Computed values

DFT (r2SCAN) predicts that a neutral N vacancy (site 5 of 6) in Hf7ZrN6 (Pm) (28-atom cell, from the pure elements) (remark: doubtful) has a defect formation enthalpy ΔHf of 3.7 eV.
DFT (PBEsol) predicts that neutral antisite Zr on the Ni sublattice (Zr_Ni) in Cu1 Ni1 Zr4 (I422) (24-atom cell, from the pure elements) has a defect formation enthalpy ΔHf of 2.0 eV.
SCAN gives neutral Li at an interstitial site (Liᵢ) in Au1 I4 K5 (I4/mmm) (30-atom cell, from the pure elements) (remark: doubtful: it includes the strain energy of another functional's geometry) a defect formation enthalpy ΔHf of 0.9 eV.
DFT (LDA) gives a neutral S vacancy (next to 2 Re and 1 V) in V2ReMoS8 (Pmm2) (24-atom cell, from the pure elements) (remark: doubtful: it includes the strain energy of another functional's geometry) a defect formation enthalpy ΔHf of 3.8 eV.
DFT (r2SCAN) gives a neutral vacancy on the W sublattice (V_W) (site 2 of 6) in Hf1 Ti1 W14 (Cmmm) (32-atom cell, from the pure elements) a defect formation enthalpy ΔHf of 4.4 eV.
r2SCAN+D4 predicts that a neutral Al vacancy (4-fold site) in LaGaAl3 (I4mm) (45-atom cell, from the pure elements) (remark: doubtful: it includes the strain energy of another functional's geometry) has a defect formation enthalpy ΔHf of 0.9 eV.
rev-vdW-DF2 predicts that a neutral vacancy on the Rh sublattice (V_Rh) (site 2 of 2) in Al1 Pt1 Rh2 (I4̄m2) (32-atom cell, from the pure elements) (remark: doubtful: it includes the strain energy of another functional's geometry) has a defect formation enthalpy ΔHf of 0.7 eV.
r2SCAN+rVV10 gives a neutral vacancy on the Ti sublattice (V_Ti) (site 1 of 2) in Al1 C2 Si1 Ti4 (P6̄m2) (32-atom cell, from the pure elements) a defect formation enthalpy ΔHf of 5.4 eV.
DFT (r2SCAN) gives neutral interstitial O (Oᵢ) in Ba2 Cu1 O6 W1 (I4/mmm) (30-atom cell, from the pure elements) a defect formation enthalpy ΔHf of 2.2 eV.
DFT (r2SCAN) predicts that a neutral vacancy on the Ti sublattice (V_Ti) (next to 3 C, 2 N and 1 O) in C4 N3 O1 Ti8 (R3̄m) (32-atom cell, from the pure elements) has a defect formation enthalpy ΔHf of 5.1 eV.
DFT (r2SCAN) gives neutral antisite Ir on the Mg sublattice (Ir_Mg) in Al1 Ir1 Mg1 Rh1 (F4̄3m) (32-atom cell, from the pure elements) a defect formation enthalpy ΔHf of 2.1 eV.
DFT (PBEsol) gives a neutral vacancy on the Cu sublattice (V_Cu) (next to 7 Al and 3 Cu) in Al7 Cu5 Zr1 (C2) (26-atom cell, from the pure elements) a defect formation enthalpy ΔHf of 1.0 eV.
r2SCAN+SOC predicts that a neutral vacancy on the Ba sublattice (V_Ba) (site 1 of 3) in Ag4 Au1 Ba5 (P4/mmm) (40-atom cell, from the pure elements) (remark: doubtful: it includes the strain energy of another functional's geometry) has a defect formation enthalpy ΔHf of 1.4 eV.
DFT (r2SCAN) predicts that a neutral vacancy on the Y sublattice (V_Y) in Cu1 Si1 Y1 (P4/nmm) (24-atom cell, from the pure elements) has a defect formation enthalpy ΔHf of 3.8 eV.
AM05 predicts that neutral antisite Cu on the Pd sublattice (Cu_Pd) (site 1 of 7) in Bi1 Cu1 Pd14 (Amm2) (32-atom cell, from the pure elements) (remark: doubtful: it includes the strain energy of another functional's geometry) has a defect formation enthalpy ΔHf of -0.1 eV.
PET-OMat-S (machine-learned potential) predicts that neutral antisite Zr on the Fe sublattice (Zr_Fe) in C15 ZrFe₂ (24-atom cell, Fe-rich) has a defect formation enthalpy ΔHf of 2.5 eV.
MACE-MPA-0 (machine-learned potential) gives a neutral vacancy on the Ca sublattice (V_Ca) in Ca2 Mg5 Y1 (I4/mmm) (32-atom cell, from the pure elements) a defect formation enthalpy ΔHf of 1.2 eV.
PBEsol+D3 gives a neutral I vacancy (V_I) (site 1 of 2) in iodine (I) (P2/c) (32-atom cell, from the pure elements) (remark: doubtful: it includes the strain energy of another functional's geometry) a defect formation enthalpy ΔHf of 0.9 eV.
AM05 gives neutral antisite Zn on the Ti sublattice (Zn_Ti) in zinc titanium nitride (ZnTiN₂) (I4̄2d) (40-atom cell, from the pure elements) (remark: doubtful: it includes the strain energy of another functional's geometry) a defect formation enthalpy ΔHf of 6.8 eV.
r2SCAN+D4 predicts that a neutral vacancy on the Ba sublattice (V_Ba) in Ba2 Sr7 (P3̄1m) (27-atom cell, Sr-rich) (remark: doubtful: the cells may be in different spin or electronic states, so their differences needn't come from the stated change) has a defect formation enthalpy ΔHf of 0.4 eV.
r2SCAN+rVV10 gives a neutral vacancy on the In sublattice (V_In) in Al4 Ga1 In1 Sb6 (Pm) (48-atom cell, from the pure elements) (remark: doubtful) a defect formation enthalpy ΔHf of 2.5 eV.
DFT (PBEsol) predicts that a neutral vacancy on the Ca sublattice (V_Ca) in Au2 Ba1 Ca1 Sb2 (P3̄m1) (24-atom cell, from the pure elements) has a defect formation enthalpy ΔHf of 3.3 eV.
hybrid DFT (HSE06) predicts that neutral He at an interstitial site (Heᵢ) in Cu1 P1 Sr1 (P6̄m2) (24-atom cell, from the pure elements) (remark: doubtful: it includes the strain energy of another functional's geometry) has a defect formation enthalpy ΔHf of 1.0 eV.
hybrid DFT (HSE06) predicts that a neutral vacancy on the Ni sublattice (V_Ni) (site 3 of 4) in Mg3 Ni8 Sn1 (Cm) (36-atom cell, from the pure elements) (remark: doubtful: it includes the strain energy of another functional's geometry) has a defect formation enthalpy ΔHf of 0.9 eV.
PET-OMAD-S (machine-learned potential) gives neutral antisite Ir on the Ga sublattice (Ir_Ga) in Ga3 Ir2 Sc3 (P31m) (24-atom cell, from the pure elements) a defect formation enthalpy ΔHf of 0.3 eV.
r2SCAN+D3(BJ)-ATM+SOC gives a neutral vacancy on the Hg sublattice (V_Hg) (site 3 of 3) in Cd3 Hg3 S5 Te1 (P3m1) (36-atom cell, from the pure elements) (remark: doubtful: it includes the strain energy of another functional's geometry) a defect formation enthalpy ΔHf of 2.5 eV.
optB86b-vdW predicts that a neutral vacancy on the Cd sublattice (V_Cd) (next to 4 Se) in Cd4 Mg2 S3 Se3 (P3m1) (48-atom cell, from the pure elements) (remark: doubtful: it includes the strain energy of another functional's geometry) has a defect formation enthalpy ΔHf of 3.4 eV.
PET-OMat-S (machine-learned potential) gives a neutral In-on-Al antisite in In5Al2As7 (I-4m2) (28-atom cell, from the pure elements) a defect formation enthalpy ΔHf of 0.4 eV.
PET-OMat-S (machine-learned potential) predicts that neutral antisite Nb on the W sublattice (Nb_W) (next to 6 Ge and 4 Si) in Ge3 Nb2 Si5 W2 (Pmm2) (24-atom cell, from the pure elements) has a defect formation enthalpy ΔHf of -0.7 eV.
r2SCAN+rVV10 gives a neutral vacancy on the Pb sublattice (V_Pb) (site 1 of 6) in Pb6 Se4 Sn1 Te3 (Cm) (42-atom cell, from the pure elements) (remark: doubtful: it includes the strain energy of another functional's geometry) a defect formation enthalpy ΔHf of 2.2 eV.
DFT (r2SCAN) gives a neutral Sn-on-Au antisite (next to 1 Au, 1 In and 6 Sn) in Au4In3Sn2Sb (P3m1) (30-atom cell, from the pure elements) a defect formation enthalpy ΔHf of 0.9 eV.
SevenNet-l3i5 (machine-learned potential) gives a neutral Br vacancy in Tl2MnCl2Br4 (I4/mmm) (36-atom cell, from the pure elements) a defect formation enthalpy ΔHf of 0.3 eV.